First-principles data

alpha-aluminum(III) oxide [#167], N–vacancy defect pair (N_O–V_O), charge 0, C1 symmetry, atom: the defect's N, with 4 Al as neighbours
functional: r2SCAN meta-GGA
Einstein frequency along the stiffest axis (all other atoms fixed): 846 1/cm
ν̃_E (intermediate-stiffness axis, all other atoms fixed): 710 1/cm
Einstein wavenumber along the softest principal axis (all other atoms fixed): 560 1/cm

carbon (C) [#227], Mg–N defect pair (Mg_C–N_C), charge -1, C3v symmetry, atom: the defect's N, with 3 C and 1 Mg as neighbours
functional: RPBE at r²SCAN's lattice
Einstein frequency along the stiffest axis (all other atoms fixed): 930 1/cm

4H-carborundum, B–O defect pair (B_Si–O_i), 4H polytype, charge 0, C1 but nearly Cs symmetry, atom: the defect's O, with 1 B and 1 C as neighbours
functional: r2SCAN meta-GGA
Einstein frequency along the stiffest axis (all other atoms fixed): 923 1/cm
ν̃_E (intermediate-stiffness axis, all other atoms fixed): 513 1/cm
Einstein wavenumber along the softest principal axis (all other atoms fixed): 211 1/cm

ferroelectric orthorhombic hafnium(IV) oxide, N–Si defect pair (N_O–Si_Hf), charge +3, at a 3-fold site of O, C1 symmetry, atom: the defect's N, with 2 O and 1 Si as neighbours
functional: r2SCAN meta-GGA
Einstein frequency along the stiffest axis (all other atoms fixed): 802 1/cm
ν̃_E (intermediate-stiffness axis, all other atoms fixed): 604 1/cm
Einstein wavenumber along the softest principal axis (all other atoms fixed): 555 1/cm